Relaxed structures from a DFT study of Co on Al's site in LaAlO3 (R-3c)

They can include metastable forms and reference structures, such as a clean host or a free molecule. Learned potentials proposed many of the starting structures, and made any amorphous part.

A periodic cell (Al31CoLa32O96, charge -2, net moment 2 μB), relaxed in HSE06:
160
Lattice="0 0 -13.1112 0 -12.3987 4.3704 -10.7376 6.1994 4.3704" pbc="T T T"
La 0 0 -9.974
La 0 -9.358 -9.791
O -1.245 -7.137 -9.832
La -2.666 -4.653 -9.838
O -0.181 -4.657 -9.823
O -3.924 -2.527 -9.824
O -1.236 -2.175 -9.834
O -2.92 -0.026 -9.766
La -8.105 4.679 -9.791
Al -8.048 1.541 -8.736
Al -2.687 1.546 -8.737
O -1.447 -8.673 -7.655
La -0.007 -6.188 -7.651
O -1.449 -3.712 -7.659
O -6.802 0.575 -7.662
O -4.123 -8.35 -7.644
O -2.491 -6.196 -7.644
O -4.139 -4.062 -7.646
O -5.15 -1.551 -7.647
La -2.664 -1.538 -7.648
O -1.439 0.627 -7.635
O -4.125 0.961 -7.622
O -7.807 3.047 -7.61
O -9.401 5.131 -7.563
Al -8.009 -4.631 -6.586
Al -2.684 -4.648 -6.557
Al -5.367 0 -6.555
Al 0 0 -6.556
Al -8.015 4.621 -6.525
O -1.264 -10.24 -5.461
O -3.941 -9.913 -5.455
O -5.556 -7.751 -5.463
La -2.696 -7.764 -5.467
O -0.225 -7.736 -5.454
O -9.142 -5.575 -5.544
O -6.541 -5.237 -5.503
O -1.23 -5.235 -5.467
O -8.233 -3.085 -5.454
La -5.362 -3.089 -5.46
O -2.893 -3.091 -5.491
La 0 -3.076 -5.463
O -6.609 -0.942 -5.466
O -1.26 -0.932 -5.473
O -9.291 -0.606 -5.47
O -3.937 -0.602 -5.455
La -8.058 1.541 -5.462
La -2.664 1.538 -5.463
O -5.585 1.552 -5.464
O -3.897 -5.602 -5.446
O -9.253 3.683 -5.394
Al -5.359 -6.199 -4.376
Al 0 -6.199 -4.37
Al -2.682 -1.554 -4.374
Al -8.048 -1.541 -4.365
Al -10.733 3.1 -4.367
Al -5.369 3.1 -4.37
La -5.356 -9.299 -3.281
O -2.491 -9.289 -3.287
La 0 -9.323 -3.278
O -4.122 -7.145 -3.272
O -6.79 -6.81 -3.288
O -1.45 -6.784 -3.278
La -8.105 -4.679 -3.32
O -5.172 -4.654 -3.273
La -2.695 -4.65 -3.279
O -6.805 -2.489 -3.276
O -1.439 -2.543 -3.343
O -4.125 -2.171 -3.289
O -7.836 0.022 -3.294
La -5.362 -0.017 -3.273
O -2.503 -0.016 -3.278
O -4.152 2.136 -3.284
O -6.821 2.516 -3.277
O -10.563 4.641 -3.267
La -8.074 4.662 -3.277
O -10.482 -4.506 -3.196
O -9.474 -2.084 -3.24
O -9.509 2.148 -3.248
La 0 0 -3.138
Al -2.683 -7.75 -2.186
Al -10.732 -3.052 -2.155
Al -5.369 -3.1 -2.185
Al -0.006 -3.147 -2.216
Al -8.054 1.551 -2.184
O -0.256 -1.694 -1.175
O -0.175 -10.841 -1.104
O -3.916 -8.716 -1.093
O -6.585 -8.335 -1.086
O -1.228 -8.347 -1.122
O -8.234 -6.184 -1.092
La -5.375 -6.182 -1.097
O -2.902 -6.222 -1.077
O -1.263 -4.115 -1.13
O -6.612 -4.028 -1.081
O -3.932 -3.71 -1.094
La -8.043 -1.55 -1.092
O -5.566 -1.545 -1.098
O -9.288 0.585 -1.092
O -3.948 0.61 -1.082
O -6.615 0.945 -1.098
O -8.246 3.089 -1.083
La -5.381 3.1 -1.09
O -9.299 -3.657 -1.027
La -2.632 -1.52 -1.05
Al -0.005 -9.299 -0.004
Al -2.689 -4.658 -0.005
Al -8.055 -4.646 0.004
Al -5.378 0 0.005
Co 0 0 0
O -1.485 -9.882 1.024
La 0 -3.041 1.05
La -2.633 1.52 1.05
O -5.152 -7.752 1.093
La -2.68 -7.74 1.092
O -6.8 -5.597 1.085
O -1.446 -5.593 1.099
O -9.478 -5.268 1.102
O -4.128 -5.258 1.095
O -7.845 -3.109 1.12
La -5.375 -3.111 1.09
O -2.504 -3.115 1.084
O -9.508 -0.965 1.096
O -4.197 -0.963 1.133
O -6.84 -0.597 1.076
O -10.512 1.537 1.084
La -8.042 1.564 1.097
O -5.181 1.551 1.092
O -6.797 3.714 1.084
O -9.474 4.04 1.091
O -1.596 -0.625 1.174
Al -2.722 -10.82 2.155
Al -5.37 -6.2 2.184
Al 0 -6.199 2.185
Al -8.054 -1.551 2.186
Al -2.728 -1.569 2.216
Al -5.369 3.1 2.185
O -1.336 -11.33 3.193
O -2.93 -9.247 3.24
O -6.613 -7.161 3.252
O -9.299 -6.826 3.265
O -3.936 -6.775 3.292
La -8.074 -4.661 3.277
O -5.588 -4.648 3.276
O -9.288 -2.488 3.289
O -6.599 -2.138 3.275
La -10.731 -0.011 3.28
O -8.247 -0.004 3.274
La -5.374 0.009 3.279
O -6.615 2.151 3.274
O -9.291 2.474 3.285
Al -8.051 -7.745 4.367
Al -2.689 -7.741 4.365
Al -5.369 -3.1 4.37
O -7.818 -6.173 5.396
La -5.364 -6.208 5.462
O -9.501 -4.025 5.464
O -6.814 -3.672 5.453
O -10.557 -1.542 5.453
La -8.072 -1.547 5.467
O -9.492 0.938 5.462

A periodic cell (Al31CoLa32O96, charge -1, net moment 3 μB), relaxed in HSE06:
160
Lattice="0 0 -13.1112 0 -12.3987 4.3704 -10.7376 6.1994 4.3704" pbc="T T T"
O -1.447 -0.592 -12.017
Al -2.685 -1.549 -10.925
O -1.247 -7.134 -9.831
La -2.678 -4.649 -9.832
O -0.193 -4.649 -9.835
O -1.245 -2.158 -9.839
La -5.368 0.012 -9.832
O -2.876 -0.008 -9.824
La -0.008 0.001 -9.833
La -8.043 4.643 -9.834
Al -2.686 -7.746 -8.738
Al -0.005 -3.101 -8.738
O -1.433 -8.692 -7.653
O -1.459 -3.7 -7.659
O -5.155 -1.556 -7.656
O -6.808 0.575 -7.691
O -1.432 0.615 -7.651
O -7.865 3.092 -7.652
O -9.51 5.245 -7.651
O -4.115 -8.364 -7.642
O -2.482 -6.204 -7.632
La -0.004 -6.206 -7.648
O -4.133 -4.053 -7.645
O -6.814 -3.692 -7.647
La -2.677 -1.542 -7.647
O -4.111 0.945 -7.648
La -10.733 3.09 -7.645
Al -0.001 -9.299 -6.557
Al -2.685 -4.65 -6.555
Al -5.373 -0.029 -6.574
Al 0 0 -6.556
O -1.247 -10.255 -5.484
O -3.933 -9.92 -5.469
La -2.694 -7.755 -5.464
O -5.55 -7.749 -5.465
O -0.209 -7.75 -5.462
O -3.925 -5.589 -5.458
O -6.603 -5.253 -5.485
O -1.237 -5.247 -5.465
La -5.365 -3.108 -5.466
O -2.876 -3.104 -5.463
La -0.003 -3.095 -5.462
O -6.627 -0.992 -5.488
O -1.247 -0.945 -5.468
O -9.302 -0.612 -5.464
O -3.926 -0.622 -5.458
O -5.613 1.45 -5.518
O -9.305 3.706 -5.456
O -8.261 -3.117 -5.45
La -8.033 1.558 -5.443
La -2.705 1.557 -5.443
Al -2.682 -10.846 -4.373
Al -5.372 -6.198 -4.375
Al 0 -6.199 -4.37
Al -8.056 -1.556 -4.374
Al -2.679 -1.556 -4.368
Co -5.369 3.1 -4.371
O -2.461 -9.28 -3.327
O -4.13 -7.128 -3.278
O -6.838 -6.785 -3.324
O -1.442 -6.784 -3.282
O -10.531 -4.649 -3.28
La -8.054 -4.642 -3.282
O -5.185 -4.645 -3.283
La -2.692 -4.647 -3.278
O -6.808 -2.488 -3.274
O -1.432 -2.511 -3.287
O -9.492 -2.158 -3.274
O -4.12 -2.164 -3.276
O -7.866 -0.007 -3.286
La -5.369 0.003 -3.289
O -2.457 -0.035 -3.255
O -9.54 2.145 -3.251
O -10.548 4.653 -3.281
La -5.368 -9.295 -3.222
O -4.071 2.061 -3.214
O -6.916 2.491 -3.214
Al -8.074 -7.729 -2.204
Al -2.657 -7.739 -2.205
Al -5.369 -3.1 -2.185
Al -8.08 1.54 -2.166
Al -2.664 1.53 -2.166
O -3.821 -8.69 -1.157
O -6.667 -8.261 -1.156
O -0.19 -10.852 -1.09
O -1.198 -8.344 -1.119
O -8.281 -6.165 -1.115
La -5.369 -6.203 -1.082
O -2.872 -6.192 -1.084
O -6.617 -4.036 -1.094
O -1.245 -4.042 -1.097
O -9.305 -3.689 -1.083
O -3.93 -3.712 -1.097
La -8.046 -1.552 -1.093
O -5.553 -1.554 -1.088
La -2.684 -1.558 -1.089
O -0.207 -1.55 -1.09
O -9.295 0.584 -1.088
O -6.608 0.929 -1.092
La -5.37 3.096 -1.148
O -3.9 0.586 -1.047
O -8.276 3.08 -1.043
Al -8.059 -4.643 -0.003
Al -2.681 -4.643 0.003
Al -5.365 -0.002 0.005
Al 0 0 0
Al -8.056 4.647 0.003
O -1.432 -9.906 1.086
La -8.033 -7.756 1.072
La -2.705 -7.757 1.073
O -5.125 -7.649 1.148
O -6.812 -5.578 1.087
O -1.436 -5.587 1.093
O -9.491 -5.254 1.098
O -4.111 -5.208 1.118
La -10.734 -3.104 1.092
O -7.861 -3.096 1.093
La -5.373 -3.091 1.095
O -2.476 -3.083 1.079
O -9.501 -0.952 1.095
O -4.135 -0.947 1.115
O -6.813 -0.611 1.088
O -5.187 1.549 1.094
O -10.529 1.55 1.091
La -8.043 1.556 1.093
La -2.694 1.556 1.093
O -6.804 3.721 1.099
O -9.491 4.056 1.114
Al -5.364 -6.171 2.203
Al 0 -6.199 2.185
Al -8.053 -1.549 2.185
Al -10.736 3.1 2.186
Al -5.369 3.1 2.185
O -1.228 -11.445 3.28
O -2.873 -9.291 3.281
La -0.005 -9.29 3.275
O -6.626 -7.144 3.277
O -9.306 -6.814 3.28
O -3.929 -6.775 3.321
La -8.06 -4.657 3.276
O -5.582 -4.644 3.286
O -9.279 -2.499 3.288
O -3.923 -2.507 3.277
O -6.605 -2.146 3.275
La -10.733 0.007 3.278
O -8.256 0.005 3.262
O -6.622 2.164 3.272
O -9.305 2.492 3.283
Al -10.733 -3.099 4.367
Al -5.369 -3.1 4.37
Al -8.052 1.547 4.368
La -10.73 -6.2 5.463
O -7.861 -6.191 5.454
La -5.369 -6.212 5.462
O -9.493 -4.041 5.468
O -10.544 -1.551 5.465
La -8.06 -1.551 5.461
O -9.49 0.935 5.461
Al -8.053 -4.65 6.554
O -9.291 -5.608 7.647

A periodic cell (Al31CoLa32O96, charge +1, net moment 1 μB), relaxed in HSE06:
160
Lattice="0 0 -13.1112 0 -12.3987 4.3704 -10.7376 6.1994 4.3704" pbc="T T T"
O -1.421 -0.563 -12.039
O -1.247 -2.159 -9.851
La -2.686 -4.66 -9.827
O -0.179 -4.646 -9.836
La -5.372 0.003 -9.831
O -2.859 -0.006 -9.844
La 0 0 -9.825
O -6.623 2.173 -9.831
Al -0.001 -3.096 -8.745
Al -2.681 1.549 -8.745
O -1.425 -8.694 -7.653
O -1.438 -3.714 -7.657
O -6.802 0.621 -7.65
O -4.115 0.932 -7.652
O -9.541 5.252 -7.665
O -2.5 -6.204 -7.644
La 0.001 -6.192 -7.646
O -4.122 -4.037 -7.644
O -5.182 -1.548 -7.649
La -2.685 -1.548 -7.641
O -1.433 0.619 -7.65
O -7.878 3.111 -7.648
La -5.363 3.095 -7.646
Al -2.685 -4.649 -6.555
Al -5.368 0 -6.556
Al 0 0 -6.556
Al -0.006 -9.272 -6.538
O -1.245 -10.238 -5.478
O -3.933 -9.92 -5.467
O -5.545 -7.748 -5.464
La -2.692 -7.743 -5.457
O -0.19 -7.744 -5.46
O -3.937 -5.58 -5.458
O -6.632 -5.266 -5.465
O -1.248 -5.261 -5.465
La -10.731 -3.075 -5.467
O -8.241 -3.115 -5.456
La -5.361 -3.097 -5.465
O -2.863 -3.097 -5.46
La -0.001 -3.099 -5.47
O -6.622 -0.938 -5.466
O -1.25 -0.931 -5.459
O -9.306 -0.624 -5.464
O -3.934 -0.613 -5.458
La -8.054 1.545 -5.46
O -5.556 1.55 -5.465
O -9.301 3.725 -5.472
Al -5.372 -6.2 -4.37
Al 0 -6.199 -4.37
Al -8.054 -1.553 -4.371
Al -2.682 -1.548 -4.366
Al -5.369 3.1 -4.37
O -2.499 -9.297 -3.285
O -4.125 -7.132 -3.272
O -6.819 -6.818 -3.286
O -1.437 -6.811 -3.277
O -10.517 -4.687 -3.297
O -5.195 -4.65 -3.279
La -2.689 -4.651 -3.28
La -8.029 -4.643 -3.273
O -6.802 -2.478 -3.276
O -1.426 -2.48 -3.266
O -9.494 -2.178 -3.279
O -4.115 -2.167 -3.276
O -7.875 -0.001 -3.281
La -5.379 -0.004 -3.284
O -2.495 0.001 -3.262
La 0 0 -3.286
O -9.489 2.171 -3.279
O -4.128 2.162 -3.279
O -6.808 2.487 -3.279
La -8.055 4.649 -3.271
O -10.558 4.65 -3.281
Al -8.027 -7.757 -2.168
Al -2.684 -7.749 -2.185
Al -5.369 -3.1 -2.185
Al -8.054 1.55 -2.186
Al -2.711 1.558 -2.203
La -2.683 -10.848 -1.1
O -0.179 -10.85 -1.09
O -3.93 -8.686 -1.091
O -6.61 -8.361 -1.092
O -1.249 -8.37 -1.092
O -8.242 -6.201 -1.109
La -5.359 -6.195 -1.086
O -2.862 -6.198 -1.089
La -0.001 -6.207 -1.095
O -6.623 -4.032 -1.094
O -1.243 -4.022 -1.092
O -9.312 -3.72 -1.105
O -3.936 -3.722 -1.095
La -2.709 -1.557 -1.097
La -8.048 -1.549 -1.09
O -5.543 -1.549 -1.092
O -0.22 -1.512 -1.073
O -9.3 0.611 -1.094
O -3.919 0.619 -1.085
O -6.613 0.933 -1.098
O -8.239 3.098 -1.086
Al 0.001 -9.302 0.004
Al -8.056 -4.652 -0.004
Al -2.683 -4.647 0
Al -5.366 0.001 0
Co 0 0 0
Al -8.057 4.651 0.004
O -1.436 -9.925 1.102
O -5.181 -7.749 1.095
La -2.683 -7.744 1.09
O -6.804 -5.587 1.087
O -1.431 -5.576 1.093
O -9.487 -5.269 1.088
O -4.116 -5.261 1.095
La -10.736 -3.1 1.1
O -7.875 -3.102 1.09
La -5.376 -3.102 1.095
O -2.497 -3.085 1.086
La -0.006 -3.124 1.097
O -9.489 -0.939 1.094
O -4.106 -0.933 1.094
O -6.801 -0.619 1.088
O -10.547 1.545 1.09
La -8.045 1.543 1.086
O -5.193 1.549 1.093
O -6.805 3.721 1.097
O -9.493 4.039 1.108
Al -5.369 -6.2 2.186
Al 0 -6.199 2.185
Al -8.053 -1.55 2.185
Al -2.704 -1.569 2.203
Al -10.731 3.073 2.167
Al -5.369 3.1 2.185
O -1.197 -11.452 3.294
La -5.375 -9.294 3.276
O -2.859 -9.311 3.278
O -6.623 -7.132 3.281
O -1.253 -7.128 3.278
O -9.305 -6.818 3.279
O -3.935 -6.82 3.28
La -8.053 -4.651 3.271
O -5.556 -4.652 3.278
O -9.299 -2.486 3.286
O -3.934 -2.493 3.282
O -6.615 -2.162 3.273
O -8.237 0.005 3.274
O -9.313 2.495 3.283
La -8.035 4.632 3.273
Al -2.682 -7.751 4.371
Al -5.369 -3.1 4.37
Al -8.055 1.552 4.37
La -2.703 -10.831 5.467
O -4.115 -8.372 5.461
O -7.878 -6.193 5.474
La -5.366 -6.203 5.46
O -9.491 -4.04 5.481
O -6.804 -3.706 5.459
O -10.559 -1.553 5.466
La -8.052 -1.539 5.457
O -9.484 0.929 5.462
Al -8.033 -4.631 6.538
O -9.317 -5.636 7.668

A periodic cell (Al31CoLa32O96), relaxed in HSE06:
160
Lattice="0 0 -13.1112 0 -12.3987 4.3704 -10.7376 6.1994 4.3704" pbc="T T T"
La 0.001 -0.001 -9.858
O -0.186 -4.652 -9.83
O -1.246 -2.164 -9.842
O -2.871 -0.006 -9.831
La -8.062 4.652 -9.827
Al 0 -3.098 -8.743
Al -2.683 1.549 -8.743
O -2.496 -6.198 -7.651
La 0 -6.196 -7.65
O -1.44 -3.709 -7.652
O -5.178 -1.548 -7.652
La -5.366 3.098 -7.65
O -1.436 -8.687 -7.647
O -4.125 -4.039 -7.644
La -2.682 -1.547 -7.647
O -6.807 0.612 -7.646
O -1.438 0.616 -7.645
O -4.122 0.94 -7.65
O -7.864 3.102 -7.649
O -9.499 5.245 -7.643
Al -2.684 -4.649 -6.556
Al -5.368 0 -6.557
Al 0 0 -6.556
Al -0.003 -9.287 -6.548
O -1.246 -10.239 -5.467
O -3.931 -9.913 -5.466
O -5.556 -7.751 -5.461
La -2.688 -7.75 -5.463
O -0.192 -7.749 -5.46
O -3.93 -5.59 -5.462
O -6.615 -5.261 -5.47
O -1.245 -5.26 -5.467
La -10.736 -3.11 -5.456
O -8.24 -3.104 -5.46
La -5.366 -3.099 -5.463
O -2.871 -3.101 -5.461
La 0 -3.096 -5.466
O -6.614 -0.942 -5.463
O -1.248 -0.939 -5.463
O -9.297 -0.614 -5.468
O -3.93 -0.612 -5.465
La -8.054 1.548 -5.464
O -5.559 1.548 -5.462
La -2.68 1.548 -5.466
O -9.296 3.712 -5.462
Al -5.369 -6.2 -4.371
Al 0 -6.2 -4.371
Al -8.053 -1.551 -4.371
Al -2.683 -1.549 -4.37
Al -5.369 3.099 -4.371
O -2.496 -9.297 -3.283
La 0.001 -9.303 -3.277
O -4.124 -7.137 -3.275
O -6.809 -6.811 -3.281
O -1.439 -6.807 -3.278
La -8.061 -4.656 -3.286
O -10.531 -4.645 -3.279
O -5.181 -4.65 -3.28
La -2.686 -4.649 -3.278
O -6.807 -2.487 -3.275
O -1.435 -2.489 -3.276
O -9.493 -2.159 -3.277
O -4.122 -2.161 -3.281
O -7.865 0.002 -3.282
La -5.371 -0.003 -3.28
O -2.497 0.001 -3.277
La 0 0 -3.255
O -9.492 2.163 -3.275
O -4.127 2.16 -3.276
O -6.809 2.492 -3.28
O -10.553 4.65 -3.281
La -8.057 4.651 -3.276
Al -8.041 -7.753 -2.178
Al -2.684 -7.75 -2.186
Al -5.369 -3.1 -2.186
Al -8.053 1.55 -2.186
Al -2.696 1.553 -2.194
O -0.185 -10.85 -1.091
O -3.928 -8.692 -1.092
O -6.61 -8.36 -1.095
O -1.245 -8.363 -1.097
O -8.24 -6.201 -1.095
La -5.366 -6.196 -1.092
O -2.872 -6.202 -1.09
La 0.001 -6.203 -1.092
O -6.615 -4.039 -1.091
O -1.244 -4.041 -1.095
O -9.303 -3.711 -1.096
O -3.93 -3.713 -1.097
La -8.051 -1.551 -1.094
O -5.556 -1.55 -1.091
O -0.206 -1.555 -1.093
La -2.676 -1.544 -1.086
O -9.298 0.607 -1.094
O -3.928 0.611 -1.091
O -6.614 0.937 -1.097
O -8.241 3.097 -1.089
La -5.371 3.101 -1.092
Al 0 -9.301 0.001
Al -8.054 -4.651 -0.002
Al -2.684 -4.649 -0.001
Al -5.368 0 0
Co 0 0 -0.001
Al -8.054 4.65 0.001
O -1.442 -9.911 1.09
O -5.179 -7.748 1.091
La -2.683 -7.748 1.092
O -6.807 -5.588 1.094
O -1.44 -5.586 1.096
O -9.489 -5.261 1.091
O -4.123 -5.258 1.091
O -7.866 -3.099 1.09
La -5.371 -3.101 1.091
O -2.497 -3.096 1.088
La -0.001 -3.09 1.084
O -9.492 -0.94 1.095
O -4.123 -0.939 1.098
O -6.807 -0.61 1.09
O -1.449 -0.595 1.093
O -10.546 1.549 1.088
La -8.049 1.55 1.091
O -5.181 1.551 1.089
O -6.806 3.713 1.094
O -9.491 4.039 1.095
Al -5.369 -6.2 2.185
Al 0 -6.2 2.184
Al -8.053 -1.55 2.184
Al -2.693 -1.559 2.193
Al -10.734 3.087 2.176
Al -5.369 3.099 2.184
O -1.238 -11.445 3.271
O -2.873 -9.302 3.277
O -6.616 -7.14 3.278
O -1.246 -7.14 3.278
O -9.299 -6.815 3.273
O -3.93 -6.812 3.275
La -8.055 -4.652 3.275
O -5.559 -4.652 3.28
La -2.682 -4.653 3.278
O -9.298 -2.491 3.28
O -3.93 -2.495 3.279
O -6.613 -2.161 3.272
O -8.241 -0.002 3.279
La -5.369 0.002 3.277
O -6.616 2.158 3.278
O -9.301 2.487 3.275
Al -2.683 -7.75 4.369
Al -5.369 -3.1 4.37
Al -8.054 1.55 4.37
La -2.675 -10.852 5.455
O -4.122 -8.358 5.462
O -7.866 -6.194 5.46
La -5.368 -6.201 5.462
O -9.492 -4.036 5.47
O -6.807 -3.705 5.46
O -10.551 -1.548 5.458
La -8.055 -1.546 5.461
O -9.491 0.94 5.461
Al -8.044 -4.641 6.547
O -9.288 -5.605 7.646

A periodic cell (Al31CoLa32O96), relaxed in HSE06:
160
Lattice="0 0 -13.1112 0 -12.3987 4.3704 -10.7376 6.1994 4.3704" pbc="T T T"
O -1.25 -7.129 -9.83
La -2.68 -4.646 -9.832
O -0.187 -4.643 -9.843
O -1.253 -2.157 -9.826
O -2.872 0.005 -9.841
La -0.008 0.003 -9.835
Al -2.683 -7.747 -8.737
Al -2.687 1.549 -8.738
O -1.431 -8.695 -7.657
O -4.117 -4.052 -7.656
La -2.678 -1.553 -7.65
O -6.804 0.589 -7.676
O -1.434 0.608 -7.654
O -4.118 0.926 -7.653
O -9.498 5.249 -7.662
O -4.115 -8.369 -7.647
O -2.485 -6.21 -7.629
La 0 -6.2 -7.649
O -1.429 -3.719 -7.65
O -5.166 -1.564 -7.644
O -7.863 3.089 -7.641
La -5.372 3.093 -7.638
Al -0.001 -9.295 -6.554
Al -2.681 -4.652 -6.554
Al -5.37 -0.022 -6.57
Al 0 0 -6.556
O -1.253 -10.227 -5.458
O -3.937 -9.91 -5.456
La -2.688 -7.752 -5.465
O -5.555 -7.744 -5.471
O -0.199 -7.738 -5.474
O -9.299 -5.587 -5.461
O -3.929 -5.585 -5.453
O -6.612 -5.254 -5.467
O -1.245 -5.248 -5.452
La -10.736 -3.096 -5.462
O -8.251 -3.101 -5.465
La -5.367 -3.105 -5.465
O -2.875 -3.095 -5.475
O -6.622 -0.957 -5.478
O -1.249 -0.935 -5.464
O -9.304 -0.608 -5.458
O -3.934 -0.609 -5.452
O -5.594 1.51 -5.5
La -2.686 1.541 -5.454
La -8.055 1.553 -5.467
O -9.309 3.721 -5.466
Al -5.372 -6.201 -4.37
Al 0 -6.2 -4.371
Al -8.051 -1.551 -4.374
Al -2.68 -1.556 -4.37
Al -10.735 3.101 -4.373
Co -5.369 3.099 -4.371
O -2.502 -9.302 -3.264
La -0.002 -9.303 -3.278
O -4.129 -7.148 -3.271
O -6.823 -6.806 -3.302
O -1.439 -6.812 -3.278
O -10.542 -4.655 -3.264
O -5.183 -4.656 -3.27
La -8.053 -4.645 -3.281
La -2.687 -4.647 -3.28
O -6.801 -2.489 -3.284
O -1.429 -2.507 -3.293
O -9.485 -2.16 -3.275
O -4.115 -2.173 -3.279
O -7.853 0.004 -3.281
La -5.364 -0.006 -3.283
O -2.476 -0.023 -3.259
O -4.096 2.103 -3.253
O -9.478 2.157 -3.287
O -6.806 2.517 -3.286
O -10.547 4.644 -3.271
Al -8.071 -7.737 -2.201
Al -2.678 -7.74 -2.192
Al -5.369 -3.1 -2.186
Al -8.059 1.54 -2.179
Al -2.666 1.537 -2.171
O -0.19 -10.844 -1.1
O -3.931 -8.717 -1.086
O -1.259 -8.357 -1.085
O -6.641 -8.303 -1.119
O -8.261 -6.178 -1.113
La -5.373 -6.194 -1.089
O -2.884 -6.204 -1.091
La 0.001 -6.199 -1.093
O -6.622 -4.027 -1.092
O -1.252 -4.04 -1.096
O -9.308 -3.693 -1.078
O -3.936 -3.711 -1.087
La -8.05 -1.553 -1.092
La -2.684 -1.556 -1.09
O -5.554 -1.544 -1.102
O -0.195 -1.545 -1.108
O -9.298 0.612 -1.093
O -3.914 0.605 -1.07
O -6.608 0.947 -1.101
La -10.735 3.102 -1.094
O -8.235 3.102 -1.107
Al -0.002 -9.301 0.001
Al -8.057 -4.644 -0.002
Al -2.686 -4.65 0.003
Al -5.365 0 -0.001
Al 0 0 -0.001
O -1.428 -9.921 1.094
La -2.682 -7.753 1.095
La -8.051 -7.741 1.082
O -5.143 -7.71 1.128
O -6.803 -5.591 1.08
O -1.433 -5.593 1.086
O -9.488 -5.265 1.092
O -4.115 -5.243 1.106
O -7.862 -3.105 1.103
La -5.37 -3.095 1.094
O -2.486 -3.099 1.094
La -0.001 -3.104 1.09
O -9.492 -0.952 1.081
O -4.125 -0.947 1.095
O -6.808 -0.615 1.081
O -1.438 -0.613 1.09
O -10.538 1.538 1.102
O -5.182 1.544 1.099
La -2.687 1.549 1.094
La -8.049 1.552 1.094
O -6.8 3.709 1.084
O -9.484 4.027 1.086
La -10.729 6.195 1.093
Al -5.367 -6.178 2.199
Al 0 -6.2 2.185
Al -2.685 -1.55 2.185
Al -8.056 -1.548 2.182
Al -10.736 3.095 2.182
Al -5.369 3.099 2.185
O -1.239 -11.449 3.29
La -5.365 -9.293 3.266
O -2.874 -9.289 3.269
O -6.619 -7.126 3.281
O -9.303 -6.808 3.283
O -3.933 -6.789 3.304
La -8.059 -4.648 3.278
O -5.571 -4.636 3.272
O -9.308 -2.481 3.278
O -3.932 -2.489 3.278
O -6.62 -2.148 3.284
O -8.252 0.01 3.257
La -5.368 0.003 3.275
O -6.622 2.168 3.275
O -9.306 2.495 3.286
Al -8.05 -7.749 4.367
Al -5.369 -3.1 4.37
Al -8.054 1.547 4.366
O -7.865 -6.205 5.47
La -5.369 -6.203 5.465
O -9.484 -4.043 5.455
O -6.805 -3.712 5.462
O -10.55 -1.557 5.471
La -8.057 -1.554 5.461
O -9.487 0.929 5.459
Al -8.052 -4.65 6.555
La -8.05 -7.749 7.645
